- gaseous SiFClBr2, name: dibromochlorofluorosilane: r2SCAN-D4//ωB97X-D3(BJ) (remark: this method's mean absolute error is over its lab check's limit) vertical ionization energy 10.62 eV
- gaseous PH2(NMe2), name: (dimethylamino)phosphine: ωB97M-V//ωB97X-D3(BJ) (remark: not checked against measurements) vertical ionization energy 8.73 eV, adiabatic ionization energy 7.84 eV
- gaseous CHF=CH, name: 2-fluorovinyl radical: CCSD(T)//ωB97X-D3(BJ) (remark: not checked against measurements) vertical ionization energy 10.81 eV, adiabatic ionization energy (the cation is rearranged) 8.70 eV, vertical electron affinity 0.94 eV, anion vertical detachment energy 2.15 eV
- gaseous AlMe(CF3), name: methyl(trifluoromethyl)aluminium: ωB97M-V//ωB97X-D3(BJ) (remark: not checked against measurements) vertical ionization energy 7.99 eV, adiabatic ionization energy (the cation is rearranged) 5.71 eV, vertical electron affinity 1.35 eV, adiabatic electron affinity 1.78 eV, anion vertical detachment energy 2.08 eV
- gaseous SnMe3(NEt2), name: (diethylamido)trimethyltin: B2GP-PLYP-D3(BJ)//ωB97X-D3(BJ) (remark: not checked against measurements) vertical ionization energy 7.42 eV, adiabatic ionization energy 6.86 eV
- gaseous LaBr, name: lanthanum monobromide: PBE0-D3(BJ)//ωB97X-D3(BJ) (remark: a ground state's spin is unsure; not a one-electron transition, so may not be a spectrum's first strong band) vertical ionization energy 5.68 eV
- gaseous SF2Cl, name: chlorodifluorosulfur: B2GP-PLYP-D3(BJ)//ωB97X-D3(BJ) (remark: not checked against measurements) vertical ionization energy 10.28 eV, vertical electron affinity 2.27 eV, anion vertical detachment energy 3.97 eV
- gaseous TeHCl, name: chlorohydridotellurium: ωB97M-V//ωB97X-D3(BJ) (remark: not checked against measurements) vertical ionization energy 8.96 eV, adiabatic ionization energy 8.91 eV, vertical electron affinity 0.61 eV, anion vertical detachment energy 2.75 eV
- gaseous SiCl2(OEt), name: dichloro(ethoxo)silicon: ωB97M-V//ωB97X-D3(BJ) (remark: not checked against measurements) vertical ionization energy 8.38 eV, adiabatic ionization energy 7.03 eV, vertical electron affinity 1.41 eV, adiabatic electron affinity 2.68 eV, anion vertical detachment energy 3.58 eV
- gaseous SnF2, name: tin difluoride: ωB97M-V//ωB97X-D3(BJ) (remark: not checked against measurements) vertical ionization energy 11.29 eV, adiabatic ionization energy 11.05 eV, vertical electron affinity 0.92 eV, adiabatic electron affinity 1.07 eV, anion vertical detachment energy 1.18 eV
- gaseous Ga(allyl)Me, name: (allyl)(methyl)gallium: B2GP-PLYP-D3(BJ)//ωB97X-D3(BJ) (remark: not checked against measurements) vertical ionization energy 6.82 eV, adiabatic ionization energy 5.89 eV, vertical electron affinity 0.83 eV, adiabatic electron affinity 1.27 eV, anion vertical detachment energy 1.58 eV
- gaseous SeCl(OiPr), name: chloro(isopropoxo)selenium: r2SCAN-D4//ωB97X-D3(BJ) (remark: not checked against measurements) vertical ionization energy 8.53 eV, vertical electron affinity 0.20 eV, adiabatic electron affinity 1.82 eV, anion vertical detachment energy 3.18 eV
- gaseous RuO2H2, name: dihydridodioxoruthenium: B2GP-PLYP-D3(BJ)//ωB97X-D3(BJ) (remark: not checked against measurements; the double hybrid and the other functionals disagree; spin-contaminated) vertical ionization energy 12.17 eV
- gaseous LiH, name: lithium hydride: B2GP-PLYP-D3(BJ)//ωB97X-D3(BJ) (remark: not checked against measurements) vertical ionization energy 7.97 eV, adiabatic ionization energy (the cation is in loosely held pieces) 7.61 eV, vertical electron affinity 0.28 eV
- gaseous CuCl(CNMe), name: chloro(methyl isocyanide)copper: PBE0-D3(BJ)//ωB97X-D3(BJ) (remark: not checked against measurements; the double hybrid and the other functionals disagree) vertical ionization energy 8.94 eV, adiabatic ionization energy 8.87 eV
- gaseous ScI, name: scandium monoiodide: ωB97M-V//ωB97X-D3(BJ) (remark: not checked against measurements; a ground state's spin is unsure) vertical ionization energy 6.36 eV, adiabatic ionization energy 6.34 eV, adiabatic electron affinity 1.35 eV
- gaseous CHF2O, name: difluoromethoxy radical: r2SCAN-D4//ωB97X-D3(BJ) (remark: not checked against measurements) vertical ionization energy 12.78 eV, adiabatic ionization energy (the cation is rearranged) 7.42 eV, vertical electron affinity 2.92 eV, anion vertical detachment energy 4.18 eV
- gaseous Nb(NtBu)F3, name: (tert-butylimido)trifluoroniobium: B2GP-PLYP-D3(BJ)//ωB97X-D3(BJ) (remark: not checked against measurements) vertical ionization energy 10.28 eV, adiabatic ionization energy 9.60 eV, adiabatic electron affinity 0.67 eV, anion vertical detachment energy 1.71 eV
- gaseous Hf(SiH3)Cl3, name: trichloro(silyl)hafnium: PBE0-D3(BJ)//ωB97X-D3(BJ) (remark: not checked against measurements) vertical ionization energy 9.61 eV, adiabatic ionization energy 8.88 eV, vertical electron affinity 1.03 eV, adiabatic electron affinity 1.34 eV, anion vertical detachment energy 2.00 eV
- gaseous HfCl2(NH2), name: amidodichlorohafnium: PBE0-D3(BJ)//ωB97X-D3(BJ) (remark: not checked against measurements) vertical ionization energy 7.34 eV, adiabatic ionization energy 7.08 eV, vertical electron affinity 0.73 eV, adiabatic electron affinity 0.82 eV, anion vertical detachment energy 1.06 eV
- gaseous Co(CO)2(NO)(NH3), name: amminedicarbonyl(nitrosyl)cobalt: ωB97M-V//ωB97X-D3(BJ) (remark: not checked against measurements; spin-contaminated) vertical ionization energy 7.20 eV, adiabatic ionization energy 6.61 eV
- gaseous SnCl2, name: tin dichloride: ωB97M-V//ωB97X-D3(BJ) (remark: not checked against measurements) vertical ionization energy 10.19 eV, adiabatic ionization energy 9.94 eV, vertical electron affinity 1.36 eV, adiabatic electron affinity 1.60 eV, anion vertical detachment energy 1.75 eV
- gaseous Si(OH)4, name: tetrahydroxysilane: PBE0-D3(BJ)//ωB97X-D3(BJ) (remark: not checked against measurements) vertical ionization energy 11.38 eV, adiabatic ionization energy 10.71 eV
- gaseous AlBr3(NHMe2), name: tribromo(dimethylamine)aluminium: ωB97M-V//ωB97X-D3(BJ) (remark: not checked against measurements) vertical ionization energy 9.96 eV, adiabatic ionization energy 9.33 eV, adiabatic electron affinity 0.03 eV, anion vertical detachment energy 1.76 eV
- gaseous SiH2(NEt2), name: (diethylamido)dihydridosilicon: r2SCAN-D4//ωB97X-D3(BJ) (remark: not checked against measurements) vertical ionization energy 6.88 eV, adiabatic ionization energy 6.25 eV, vertical electron affinity 0.23 eV, adiabatic electron affinity 0.97 eV, anion vertical detachment energy 1.77 eV
- gaseous Ru(C2H4), name: (ethylene)ruthenium: PBE0-D3(BJ)//ωB97X-D3(BJ) (remark: not checked against measurements) vertical ionization energy 6.90 eV, adiabatic ionization energy 6.79 eV, vertical electron affinity 0.42 eV, adiabatic electron affinity 0.44 eV, anion vertical detachment energy 0.42 eV
- gaseous RhCl(PF3), name: chloro(trifluorophosphine)rhodium: CCSD(T)//ωB97X-D3(BJ) (remark: not checked against measurements; a ground state's spin is unsure) vertical ionization energy 9.80 eV, adiabatic ionization energy 8.70 eV, vertical electron affinity 2.83 eV, adiabatic electron affinity 3.17 eV
- gaseous InF3(C2H4), name: (ethylene)trifluoroindium: B2GP-PLYP-D3(BJ)//ωB97X-D3(BJ) (remark: not checked against measurements) vertical ionization energy 12.39 eV, adiabatic ionization energy (the cation is rearranged) 10.31 eV, vertical electron affinity 0.37 eV, adiabatic electron affinity 1.90 eV, anion vertical detachment energy 3.22 eV
- gaseous Cr(PF3)2, name: bis(trifluorophosphine)chromium: B2GP-PLYP-D3(BJ)//ωB97X-D3(BJ) (remark: not checked against measurements; spin-contaminated) vertical ionization energy 6.67 eV, adiabatic ionization energy 5.26 eV, vertical electron affinity 1.25 eV, adiabatic electron affinity 1.42 eV, anion vertical detachment energy 1.63 eV
- gaseous CF2Br2, name: dibromodifluoromethane: CCSD(T)//ωB97X-D3(BJ) vertical ionization energy 11.04 eV, adiabatic ionization energy 10.69 eV
- gaseous CF3NF2, name: pentafluoromethylamine: r2SCAN-D4//ωB97X-D3(BJ) (remark: this method's mean absolute error is over its lab check's limit) vertical ionization energy 12.05 eV
- gaseous BN, name: boron mononitride: B2GP-PLYP-D3(BJ)//ωB97X-D3(BJ) (remark: not checked against measurements) vertical ionization energy 11.54 eV, vertical electron affinity 2.99 eV, anion vertical detachment energy 3.11 eV